Calculated properties

At the RPBE level, cubic SrTiO3 (Pm-3m) (-4.5% biaxial strain in the (111) plane) shows a hole eff. mass (directional harmonic avg.) of 1.153 m_0.
According to PBE0@PBE, HfMoO5 (Pm) (+1.5% uniaxial strain along [100]) has a calculated lowest direct bandgap of 3.503 eV.